linear response in PBEsol gives BaH2Pd in #123 a total EPC strength of 0.38.

DFT-HSE06 gives As2Cd in #98 a calculated minimum direct band gap of 1.50 eV.

r²SCAN+rVV10 gives RbNaZn2P2 in Pmma a net magnetic moment μ of 0.0 Bohr magnetons per atom.

r²SCAN+rVV10 predicts that Li2S3Ti in #70 has a net magnetic moment μ of 0.0 Bohr magnetons per atom.

DFT-r2SCAN predicts that CuSi2Zr in #129 has a bulk resistivity at room temperature of 23 μΩ-cm.

DFT-PBEsol gives S2ThY in #166 (wavelength: 633, thickness: 10) a mean absorption cross section per unit volume of a small sphere in water at wavelengths from 700 to 1350 nm of 3.8 μm² per μm³ and an average interband ε2 from 800 to 2500 nm of 22.2.

r²SCAN+rVV10 gives As2S17Zn14 in #8 a formation energy of -0.8 eV per atom.

GW (G0W0@r²SCAN) gives InS in #160 (start: r²SCAN) a calculated band gap of 1.8 eV. Experiment gives InS (β, orthorhombic, Pnnm) a band gap of 2.07 eV (indirect).

r²SCAN+rVV10, averaged at 300 K gives CaSnSb2Br4 in P21/m an average effective mass of holes of 4.12 m_e.

DFT-PBE gives TaPt2Cu in Pmmn a V/N of 15 Å3/atom.

DD-r²SCANH with spin-orbit coupling gives LiNbO3-type O3TiZn in #161 a calculated band gap of 5.0 eV. In experiments on O3TiZn (R-3), the band gap is 3.1 eV.

DFT-r2SCAN predicts that KZrS2 in R-3m has a D_calc of 3.58 g cm⁻³, an energy above the convex hull of competing phases of 3 meV per atom and a Fermi-level density of states of 0.41 per eV per atom.

PBEsol, for the best-conducting or the mean polarisation gives YZrSe2 in R-3m (wavelength: 633, thickness: 10) a first plasmon energy Ep (best-conducting or mean polarisation) of 18.17 eV.

AMSET (r²SCAN's bands fitted to HSE06's, with spin-orbit coupling) gives Al4Ga2O9 in #15 (temperature: 300, bands: hse06, carriers: holes, doping: 19) a p-type carrier mobility at 300 K computed with AMSET of 21 cm2/V·s, a hole mobility μh at 300 K along the second-highest-mobility axis (AMSET) of 14 cm2/V·s, a relative contribution of polar optical phonons to hole scattering in the pure crystal at 300 K of 96 %, a hole POP scattering rate at 300 K (undoped crystal) of 36.9 per ps, an AMSET-calculated mobility at 300 K for a hole concentration of 10¹⁹ cm⁻³ of 15 cm2/V·s and an AMSET electrical conductivity at 300 K for a hole concentration of 10¹⁹ cm⁻³ of 23 S/cm.

DFT-HSE06 gives GeHLaMg in #129 a V/N of 19 Å3/atom.

r²SCAN+rVV10 gives Ge2I3La2Li2 in #164 a D_calc of 5.36 g cm⁻³, a cohesive energy per atom of 3.88 eV per atom and a Fermi-level density of states of 0.198 per eV per atom.

r²SCAN+rVV10 predicts that KScSe2 in R-3m has an ε(0) of 13.

DFT-HSE06 gives Ba2BiSbO6 in R-3 a calculated minimum direct band gap of 3.97 eV.

DFT-r2SCAN predicts that AuCd3 in #221 has a net magnetic moment μ of 0.0 Bohr magnetons per atom.

PBEsol, from the optical spectrum gives Ca3Cd4MgZn2 in #127 (wavelength: 633, thickness: 10) a plasma frequency of the Drude term of 4.12 eV.

a learned potential, Reuss's bound at 300 K, on a structure that the potential relaxed and DFT didn't gives BMgPbPd6 in #129 a MLIP-predicted bulk modulus (Reuss average) at 300 K of 150.3 GPa.

r²SCAN+rVV10 predicts that CdSn4Te5 in #156 has a D_calc of 6.21 g cm⁻³, an energy above the convex hull of competing phases of 12 meV per atom and a cohesive energy per atom of 3.09 eV per atom.

DFT-r2SCAN gives Hg24Pb17Se11 in P4/mmm a D_calc of 10.57 g cm⁻³, a cohesive energy per atom of 1.93 eV per atom and a Fermi-level density of states of 0.277 per eV per atom.

r²SCAN, of the electrons alone, at long wavelengths gives C2MgN2S2 in #12 a birefringence Δn of 0.424 and a refraction index of 1.785.